First-principles data

Compound, System, Theory, Remark, Result
"OH-covered m-HfO2(-111) (terminal hydroxyls: 2.3 nm⁻², bridging hydroxyls: 2.3 nm⁻²)", "reaction O-[C3H9Si]* + Ru(EtCp)2 → O-Ru(EtCp)* + [C3H9Si]EtCp (Ru(EtCp)2 = bis(ethylcyclopentadienyl)ruthenium) at a full inhibitor layer of (dimethylamino)trimethylsilane (bound by SiMe3(NMe2) + H* → SiC3H9* + C2H7N; 3.1 per nm²), supercell area 1.31 nm², p_gas = 10 Pa", transition-state theory on r2SCAN+rVV10, "not checked against measurements; crowded by its periodic images; from a constrained structure, not a true saddle; the final products' energy is unknown; with estimated vibrations", "log10 of the net rate per site in s⁻¹, ignoring competing reactions (150 °C) -64.8; log10 of the net rate per site in s⁻¹, ignoring competing reactions (250 °C) -52.7; log10 of the net rate per site in s⁻¹, ignoring competing reactions (350 °C) -44.4"
amorphous SiO2 surface bearing 4.1 OH groups per nm², "reaction O-H* + SiH2I2 → O-SiH2I* + HI at a full inhibitor layer of (dimethylamino)trimethylsilane (bound by SiMe3(NMe2) + H* → SiC3H9* + C2H7N; 2.8 per nm²), supercell area of 1.45 nm²", optB88-vdW//r2SCAN+rVV10, not checked against measurements; one patch of a glass that a learned potential made; the slab has a lower form, "transition-state energy (relative to the separated reactants) 1.02 eV; activation barrier (from the adsorbed state) 1.59 eV; shift of the transition-state energy by the inhibitor (inhibited less uninhibited surface, each at its best site) 0.88 eV; reaction energy (from the separated reactants to the adsorbed products) -0.51 eV; reaction energy (from the separated reactants to the separated products) -0.19 eV"
"β-Si3N4(0001) with 6.0 OH and 6.0 NH per nm², carrying the product of O-H* + Mo(C6H6)2 → O-Mo(C6H6)(C6H6·H)*", "reaction Mo(C6H6)(C6H6·H)* + H2 → MoH(C6H6)* + C6H6·H2, supercell area of 1.50 nm²", r2SCAN+rVV10, the slab has a lower form, length of the new Mo-H bond in the product 1.71 Å
clean ruthenium (0001) surface, "reaction [C4H9S]* + TaCl5 → Cl* + [C4H9S]TaCl4 at a full inhibitor layer of butanethiol (bound by BuSH → C4H9S* + ½ H2; 5.7 per nm²), supercell area of 1.57 nm²", rev-vdW-DF2//r2SCAN+rVV10, "not checked against measurements; from a constrained structure, not a true saddle; the top may be a constrained point on the way into the layer", transition-state energy (relative to the separated reactants) 1.85 eV
bare W(110), "reaction C6H5* + H2 → C6H6 + H* at a full inhibitor layer of C6H6 (bound by C6H6 → C6H5* + ½ H2; 2.7 per nm²), 1.48 nm² cell", r2SCAN+rVV10, this method missed its lab check on layers' densities and losses, reaction energy (from the separated reactants to the adsorbed products) -1.15 eV; reaction energy (from the separated reactants to the separated products) 1.33 eV; desorption energy of the gaseous product 2.49 eV
"bare cubic TaN(100), distorted", "HfCl4 adsorbed on a full inhibitor layer of 3-hexyne (bound by hexyne → C6H9* + ½ H2; 3.2 per nm²), less one molecule per cell,, 1.54 nm² cell", transition-state theory on rev-vdW-DF2//r2SCAN+rVV10, not checked against measurements; it binds more strongly between the inhibitors; its electronic state is in doubt; the ideal slab's distortion is peculiar to this cell; with estimated vibrations, Arrhenius activation energy of molecular desorption (250 °C) 0.83 eV; log10 of the rate constant of molecular desorption in s⁻¹ (150 °C) 8.0; log10 of the rate constant of molecular desorption in s⁻¹ (250 °C) 9.9; log10 of the rate constant of molecular desorption in s⁻¹ (350 °C) 11.2
(0001)-oriented wurtzite ZnO with a hydroxyl-terminated surface carrying 5.6 bridged OH groups/nm², "reaction [C6H5N]H* + MoCl5 → [C6H5N]MoCl4* + HCl at a full inhibitor layer of aniline (bound by aniline + OH* → C6H6N* + H2O; 4.9 per nm²), supercell area of 1.44 nm²", r2SCAN+rVV10, "not checked against measurements; from a constrained structure, not a true saddle; the polar slab has an unscreened field", transition-state energy (relative to the separated reactants) 3.18 eV
clean TiN(100), "reaction Ru(EtCp)2 → C14H17Ru* + H* (by C-H scission, on the surface's metal atoms; Ru(EtCp)2 = bis(ethylcyclopentadienyl)ruthenium) at a full inhibitor layer of diethyl disulfide (bound by Et2S2 → 2 C2H5S*; 2.8 per nm²), less one molecule per cell,, supercell area of 1.78 nm²", optB88-vdW//r2SCAN+rVV10, not checked against measurements; other bonds change too, reaction energy (from the separated reactants to the adsorbed products) 0.97 eV
"Si(100)-(2×1), with one H on each dimer atom, carrying the product of Ru(chd)(CO)3 → Ru(chd)(CO)2* + CO", "reaction RuH(chd)(CO)2* + H2 → RuH(chd)(CO)(H2)* + CO, supercell area of 1.18 nm²", ωB97M-V//r2SCAN+rVV10, not checked against measurements; other bonds change too, reaction energy (from the separated reactants to the adsorbed products) 0.86 eV; reaction energy (from the separated reactants to the separated products) 1.02 eV; desorption energy of the gaseous product 0.16 eV
clean cobalt (0001) surface, "bis(cyclopentadienyl)dimethylhafnium adsorbed, supercell area of 0.84 nm²", RPBE//r2SCAN+rVV10, not checked against measurements, molecular adsorption energy (negative if bound) 0.52 eV
clean copper (111) surface, "reaction RuCpEt(CO)2 → Ru(C5H5)(CO)2* + Et* (RuCpEt(CO)2 = dicarbonyl(cyclopentadienyl)(ethyl)ruthenium), supercell area 0.88 nm², p_gas = 10 Pa", transition-state theory on r2SCAN+rVV10, "this method missed its lab check on sticking probabilities; a lower path may exist; the product can fall back, so it assumes a further step that takes 1 s; the saddle may be that of another motion", "log10 of the net rate per site in s⁻¹, ignoring competing reactions (150 °C) -1.5; log10 of the net rate per site in s⁻¹, ignoring competing reactions (250 °C) -1.3; log10 of the net rate per site in s⁻¹, ignoring competing reactions (350 °C) -1.1; log10 of the net rate per site in s⁻¹, ignoring competing reactions (450 °C) -1.5"
bare Mo(110), "reaction AlCl3 → AlCl2* + Cl* at a full inhibitor layer of (dimethylamino)trimethylsilane (bound by SiMe3(NMe2) → SiC5H14N* + ½ H2; 2.0 per nm²), 1.54 nm² cell", r2SCAN+rVV10, "not checked against measurements; a higher saddle may lie on the way; the inhibitors move aside, over an unknown barrier", "transition-state energy (relative to the separated reactants) -2.40 eV; shift of the transition-state energy by the inhibitor (inhibited less uninhibited surface, each at its best site) 0.30 eV"
a-MoO3 with 4.1 OH/nm² (Mo native oxide model), "bis(ethylcyclopentadienyl)ruthenium adsorbed on a full inhibitor layer of butylphosphonic acid (bound by BuPO3H2 + OH* → PC4H10O3* + H2O; 3.4 per nm²), less one molecule per cell,, supercell area 1.46 nm², p_gas = 10 Pa", transition-state theory on HSE06-D3(BJ)//r2SCAN+rVV10, "not checked against measurements; its electronic state is in doubt; may be too low, as electrons probably enter the slab's coarsely sampled conduction band; one patch of a glass that a learned potential made; the reference layer relaxed to a lower form; with estimated vibrations", "log10 of the equilibrium fractional coverage by the intact molecule, ignoring reactions (250 °C) -6.2"
"OH-terminated wz-CoO(0001), 5.7 bridge-bonded OH per nm², a model for cobalt's native oxide", "reaction Mo(PhEt)2 → Mo(PhEt)* + PhEt (Mo(PhEt)2 = bis(ethylbenzene)molybdenum), supercell area of 1.40 nm²", rev-vdW-DF2//r2SCAN+rVV10, not checked against measurements; this method nearly closes the oxide's gap, reaction energy (from the separated reactants to the adsorbed products) -1.58 eV; reaction energy (from the separated reactants to the separated products) -0.93 eV; desorption energy of the gaseous product 0.64 eV
"bare NiSi(010), in the setting Pnma, whose b is the shortest axis", "reaction Ru(EtCp)2 → C14H17Ru* + H* (by C-H scission; Ru(EtCp)2 = bis(ethylcyclopentadienyl)ruthenium) at a full inhibitor layer of butanethiol (bound by BuSH → C4H9S* + H*; 4.4 per nm²), 1.13 nm² cell, gas at 10 Pa", transition-state theory on rev-vdW-DF2//r2SCAN+rVV10, "not checked against measurements; a surface atom is drawn up, over an unknown barrier; from a constrained structure, not a true saddle; the final products' energy is unknown; the slab has a lower form; with estimated vibrations", "log10 of the net rate per site in s⁻¹, ignoring competing reactions (150 °C) -42.2; log10 of the net rate per site in s⁻¹, ignoring competing reactions (250 °C) -34.4; log10 of the net rate per site in s⁻¹, ignoring competing reactions (350 °C) -29.1"
4H-SiC(0001):H (one Si–H bond per topmost Si), "reaction Si-H* + Mo(PhEt)2 → Si-Mo(PhEt)(PhEt·H)* (Mo(PhEt)2 = bis(ethylbenzene)molybdenum), supercell area of 0.98 nm²", rev-vdW-DF2//r2SCAN+rVV10, r2SCAN+rVV10 missed its lab check on barriers; a higher saddle may lie on the way; a lower path may exist; crowded by its periodic images; on the hexagonally stacked one of this polytype's two terraces; other bonds change too, activation barrier (from the adsorbed state) 3.12 eV
bare W-terminated WC(0001), "reaction Ru(tmm)(CO)3 → Ru(tmm)(CO)2* + CO* (Ru(tmm)(CO)3 = tricarbonyl(trimethylenemethane)ruthenium), supercell area 0.88 nm², p_gas = 10 Pa", transition-state theory on optB88-vdW//r2SCAN+rVV10, r2SCAN+rVV10 missed its lab check on sticking probabilities; a lower path may exist; the adsorbed molecule has a nearly broken bond, log10 of the rate constant of the reaction from the adsorbed state in s⁻¹ (250 °C) 9.8
"amorphous Si2N2O slab bearing NH2 (1.7 nm⁻²), OH (3.4 nm⁻²) and NH (3.4 nm⁻²)", "reaction O-H* + Hf(NMe2)4 → O-Hf(NMe2)3* + HNMe2 (Hf(NMe2)4 = tetrakis(dimethylamido)hafnium) at a full inhibitor layer of (dimethylamino)trimethylsilane (bound by SiMe3(NMe2) + H* → SiC3H9* + C2H7N; 2.5 per nm²), less one molecule per cell,, supercell area 1.18 nm², p_gas = 10 Pa", transition-state theory on r2SCAN+rVV10, not checked against measurements; its edge-sharing tetrahedra may be unusually reactive; one patch of a glass that a learned potential made; the slab has a lower form; with estimated vibrations, "log10 of the net rate per site in s⁻¹, ignoring competing reactions (150 °C) -3.2; log10 of the net rate per site in s⁻¹, ignoring competing reactions (250 °C) -3.9; log10 of the net rate per site in s⁻¹, ignoring competing reactions (350 °C) -4.3"